Simulation summary

- monoclinic CuAl(11-2)/tetragonal ZnCN2(110) Schottky contact: r2SCAN+rVV10 with HSE06 band edges (remark: this method failed a lab check: a barrier's change between two metals on one substrate) electron Schottky barrier 1.95 eV, hole Schottky barrier 2.97 eV
- P63/m Nb3S4(11-20) on I4/mcm CsN3(100): r2SCAN+rVV10 with HSE06 band edges (remark: this method failed a lab check: a barrier's change between two metals on one substrate) electron Schottky barrier 3.36 eV, hole Schottky barrier 2.04 eV
- V3Si deposited on AlSb(110): r2SCAN interfacial energy per unit area (γ_int) 1.22 J/m^2
- MoNi3 deposited on InAs(001): r2SCAN with HSE06 band edges (remark: this method failed its lab check) electron Schottky barrier -0.40 eV, hole Schottky barrier 0.65 eV
- orthorhombic ScAlN2(110) grown on hexagonal Ru(10-11): r2SCAN+rVV10 (remark: this method missed its lab check) bulk static dielectric constant of the film material along the film normal 10.3, bulk ε∞ of the film material along the surface normal 5.37
- cubic Si(100) grown on tetragonal ZnSiAs2(100), fit 2: r2SCAN+rVV10 interfacial work of separation 1.60 J/m^2, minimum distance across the interface 2.39 Å, interface dipole barrier -0.48 eV
- Ti3SiC2 deposited on AlGaAs2(110): r2SCAN with HSE06 band edges (remark: this method failed a lab check: a barrier's change between two contacts on one III–V crystal; this method failed a lab check: a barrier's change between two nitrides or other such compounds on Si or Ge) electron Schottky barrier 0.69 eV, hole Schottky barrier 1.05 eV
- junction between CaTiO3 and BaxPb1−xTiO3 (x = 0.5), (001) orientation, at the in-plane lattice constant of SrTiO3: a dielectric-dependent hybrid + SOC (remark: this method failed a lab check: barrier for electrons) CBO (second layer − the first layer) -0.387 eV
- rhombohedral RbLaS2(0001)/trigonal Si3N4(10-10) stack: r2SCAN+rVV10 with HSE06 band edges VBO (film − the substrate) -0.82 eV, CBO (film − the substrate) -3.53 eV
- a-SiO2/largely crystalline HfO2 with a layer of (In,Mo)Ox, In:Mo = 50:50: r2SCAN (remark: a learned potential made the glass) threshold voltage shift -0.236 V, added thickness 3.473 Å, energy difference ΔE per cation relative to the parent oxide crystal 0.106 eV
- orthorhombic Cu3Sn(021)/hexagonal MoSe2(0001) Schottky contact: r2SCAN+rVV10 with HSE06 band edges (remark: this method failed a lab check: a barrier's change between two metals on one substrate) electron Schottky barrier 0.51 eV, hole Schottky barrier 0.89 eV
- Tl(0001) in contact with ZrO2(210) (polar orthorhombic hafnia structure): r2SCAN+rVV10 with HSE06 band edges electron Schottky barrier 1.66 eV